## TiPtS4 (space group P2/m), on the lattice of CrPtS4
LDA (VWN) results
remark: doubtful
density of electronic states g(E) within roughly 0.2 eV on either side of the Fermi level: 0.241 states/eV per atom